DFT results

interfacial diffusion of Mn at the Cu(111)/TaN(0001) coincidence interface with N-terminated WC-type TaN, matched at 4:3 surface cells, rotated by 30°, TaN strained by -0.6% and -0.6% / r2SCAN (remark: this method missed its lab check; an idealized interface) / segregation energy from its most stable site in bulk Cu (negative if bound) -0.92 eV
In-Ga-Zn oxide (amorphous, 3:2:1 metal atomic ratio), mean spectrum of 8 random O atoms, defect-free, quenched sample 8, 1 eV broadening, energy scale calibrated to ZnO's measured peak / r²SCAN with half a core hole (remark: not checked against measurements; a learned potential made the glass) / peak cross-section of the O K-edge absorption (the only peak) 1.02 Mb
amorphous Ga-Zn oxide (Ga:Zn = 1:2), O atom (bonded to 2 Ga and 2 Zn; 3.53 Å from the defect) at an O vacancy holding one H (charge -1; as H on metal; the missing O was bonded to 1 Ga and 3 Zn; nearest metals Zn at 1.3 Å, Ga at 1.7 Å, Zn at 2.0 Å, Zn at 2.1 Å and Zn at 3.2 Å) / LAK on r²SCAN geometries (remark: such values missed their lab check; a learned potential made the glass; it may ionize in a larger cell; metals trap two of the electrons, and in HSE06 such forms are almost never as stable as charge +1) / quadrupole coupling C_Q of ¹⁷O 4.04 MHz
Si(100)-(2×1):H with one H bonded to each Si of every dimer, band of the antisymmetric Si-C stretch of CH3 bonded to Si (mixed with the rock of CH3 bonded to Si; one mode per cell) at the reacting site after the step Si-H* + SiMe3Cl → Si-SiMe3* + HCl, 1.2 nm² cell / rev-vdW-DF2 (remark: the product may have lower forms) / mean length of the stretching bonds 1.886 Å